DFT results

We ran mBJ on MgAg2TiS4 (I-4, #82) and found that its hole effective mass (harmonic mean over directions) is 1.368 m₀.
When Al3Ga2N3As2 (C2, #5) is calculated with MS-PBEl (remark: doubtful), the hole effective mass (harmonic mean over directions) is 2.185 m₀.
When Rb2InBiI6 (R3, #146) is calculated with mTASK, the hole effective mass (harmonic mean over directions) is 0.133 m₀.
We ran GGA-PBEsol on Al3In3P2As3Sb (Pmm2, #25) and found that its hole effective mass (harmonic mean over directions) is 0.291 m₀, its isotropic shear modulus μ (Hill approximation) is 32.28 GPa, its aggregate Young's modulus Y (VRH) is 82.90 GPa, its maximum phonon frequency at Γ (simulation cell) is 379.3 cm⁻¹, its mixing enthalpy with respect to Pmm2 In6P2As3Sb and Pmm2 Al6P2As3Sb is 13.96 meV atom⁻¹ and its Poisson's ratio (Voigt–Reuss–Hill average) is 0.284.
When a nanosheet of ZrBrCl (P2_1/m, #11) (2-layer) is calculated with rVV10, the hole effective mass (harmonic mean over directions) is 0.933 m₀.
We ran r²SCAN on InSnI3 (C2/m, #12) and found that its hole effective mass (harmonic mean over directions) is 0.501 m₀.
When HMgOF (Pmn2_1, #31) is calculated with GGA-PBEsol (remark: doubtful), the hole effective mass (harmonic mean over directions) is 1.634 m₀.
We ran rVV10 on H8N2ClF (F-43m, #216) and found that its hole effective mass (harmonic mean over directions) is 1.775 m₀.
We ran LDA on Cd3SSeTe (Cc, #9) and found that its hole effective mass (harmonic mean over directions) is 0.147 m₀.
We ran HSE on YBiO4 (I4_1/amd, #141) and found that its hole effective mass (harmonic mean over directions) is 0.910 m₀.
When KTlS (P2_1/m, #11) is calculated with GGA-PBEsol, the hole effective mass (harmonic mean over directions) is 0.875 m₀, the isotropic shear modulus μ (Hill approximation) is 9.67 GPa, the aggregate Young's modulus Y (VRH) is 24.78 GPa, the Poisson's ratio (Voigt–Reuss–Hill average) is 0.282 and the speed of sound (longitudinal, polycrystalline) is 2.526 km/s.
We ran GGA-PBEsol on ScAlGa2Nb4O16 (P1) (remark: doubtful) and found that its hole effective mass (harmonic mean over directions) is 1.925 m₀.
We ran WC on Cs2NaLi2Br5 (C2/m) and found that its hole effective mass (harmonic mean over directions) is 1.364 m₀.
When Sn3CSi12 (Fmm2) is calculated with r²SCAN (remark: doubtful), the hole effective mass (harmonic mean over directions) is 0.235 m₀.
We ran r2SCAN+rVV10 on CuMoO4 (Cmcm) (remark: doubtful) and found that its hole effective mass (harmonic mean over directions) is 5.056 m₀.
When Li2AgPSe4 (I-42m, #121) is calculated with rMGGAC, the hole effective mass (harmonic mean over directions) is 1.054 m₀ and the median optical transition energy E_med is 6.446 eV.
When Rb2GeClI2Br (Immm, #71) is calculated with HSE, the hole effective mass (harmonic mean over directions) is 0.234 m₀.
We ran GGA-PBEsol on AlHfNbO6 (P4_2nm, #102) and found that its hole effective mass (harmonic mean over directions) is 1.981 m₀, its isotropic shear modulus μ (Hill approximation) is 111.4 GPa, its aggregate Young's modulus Y (VRH) is 285.7 GPa, its C11 is 285.9 GPa and its C12 is 184.9 GPa.
When SrBeAsH (P3m1) is calculated with GGA-PBEsol, the hole effective mass (harmonic mean over directions) is 0.761 m₀, the isotropic shear modulus μ (Hill approximation) is 52.35 GPa, the aggregate Young's modulus Y (VRH) is 123.1 GPa, the C11 is 154.4 GPa and the C12 is 31.51 GPa.
When K2O6IBr (R3m) is calculated with SCAN, the hole effective mass (harmonic mean over directions) is 0.976 m₀.
When a nanosheet of Ga4TeSeS2 is calculated with LDA, the hole effective mass (harmonic mean over directions) is 0.220 m₀.
We ran r²SCAN on CaCdOS (Pmm2) (remark: doubtful) and found that its hole effective mass (harmonic mean over directions) is 0.758 m₀.
We ran mBEEF on a nanosheet of HgGaTeI (P3m1, #156) (2-layer) and found that its hole effective mass (harmonic mean over directions) is 3.461 m₀.
We ran GGA-PBEsol on Cs2ThI6 (P-3m1, #164) and found that its hole effective mass (harmonic mean over directions) is 0.973 m₀, its isotropic shear modulus μ (Hill approximation) is 3.38 GPa, its aggregate Young's modulus Y (VRH) is 9.10 GPa, its C11 is 20.76 GPa and its C12 is 7.28 GPa.
We ran PBEsol+D3(BJ) on a nanosheet of SbSeCl (R-3m, #166) (1 monolayer) and found that its hole effective mass (harmonic mean over directions) is 0.917 m₀.
When BaScAuTe3 (P21/m) is calculated with r²SCAN, the hole effective mass (harmonic mean over directions) is 0.341 m₀.
When ZrS2I2 (P-1, #2) is calculated with LDA, the hole effective mass (harmonic mean over directions) is 1.524 m₀.
When Rb2NaAs (P6_3/mmc, #194) is calculated with r²SCAN, the hole effective mass (harmonic mean over directions) is 0.997 m₀.
We ran GGA-PBEsol on Mg5STe4 (I-4m2) and found that its hole effective mass (harmonic mean over directions) is 0.458 m₀, its isotropic shear modulus μ (Hill approximation) is 12.16 GPa, its aggregate Young's modulus Y (VRH) is 33.05 GPa, its C11 is 61.25 GPa and its C12 is 26.16 GPa.
When a sheet of TeO3 (C2/m) (2 layers) is calculated with r2SCAN+D3(BJ), the hole effective mass (harmonic mean over directions) is 5.273 m₀.
We ran rVV10 on Cu2ZrS3 (P21/m) (remark: doubtful) and found that its hole effective mass (harmonic mean over directions) is 1.144 m₀.
When a nanosheet of Sn4GeS4Se6 (Cm, #8) (2-layer) is calculated with r2SCAN+D3(BJ), the hole effective mass (harmonic mean over directions) is 0.376 m₀.